First-principles data

An In atom (neighbours O at 2.06, 2.11, 2.21, 2.30, 2.33 and 2.34 Å; nearest metal Ga at 3.10 Å; 2.89 Å from the defect) at interstitial H (charge 0; as H on metal; nearest metals Zn at 1.7 Å, Ga at 2.1 Å, Ga at 2.6 Å, In at 2.9 Å and In at 3.3 Å) in a-InGaZnO$_4$ obtained at a quenching rate of 3 K ps⁻¹ was studied in HSE06 on r²SCAN geometries (remark: a learned potential made the glass; the structure isn't a minimum in HSE06; this form is never the stable one in HSE06), where its s-projected atomic spin population (PAW sphere) equals -0.002 electrons, its p contribution to the atom's net spin in its projector augmented-wave (PAW) sphere equals -0.002 electrons and its d-orbital spin population in the atom's PAW sphere equals -0.001 electrons.

Within LAK on r²SCAN geometries, a Zn atom (neighbours O at 1.97, 1.98 and 2.01 Å; nearest metal Zn at 2.74 Å; 1.86 Å from the defect) with the most spin in its sphere at an O vacancy (charge +1; the missing O was bonded to 1 In, 1 Ga and 2 Zn; nearest metals Zn at 1.9 Å, Zn at 1.9 Å, In at 2.2 Å, Ga at 2.9 Å and Ga at 3.6 Å) in a-InGaZnO (In:Ga:Zn = 1:1:2) (remark: a learned potential made the glass; it may ionize in a larger cell; this form is never the stable one in HSE06) is found to have a s-projected atomic spin population (PAW sphere) of 0.056 electrons, a p contribution to the atom's net spin in its projector augmented-wave (PAW) sphere of 0.052 electrons and a d-orbital spin population in the atom's PAW sphere of 0.005 electrons.

A Ga atom (neighbours O at 1.85, 1.88 and 1.89 Å; H at 2.06 Å; nearest metal Ga at 2.71 Å; 1.79 Å from the defect) with the most spin in its sphere at an O vacancy holding one H (charge 0; as H on metal; the missing O was bonded to 3 Ga; nearest metals Ga at 1.6 Å, Ga at 1.8 Å, Ga at 2.0 Å, Ga at 3.2 Å and Ga at 3.4 Å) in amorphous Ga$_2$O$_3$ was studied in LAK on r²SCAN geometries (remark: a learned potential made the glass; this form is never the stable one in HSE06), where its s-projected atomic spin population (PAW sphere) equals 0.064 electrons, its p contribution to the atom's net spin in its projector augmented-wave (PAW) sphere equals 0.062 electrons and its d-orbital spin population in the atom's PAW sphere equals 0.010 electrons.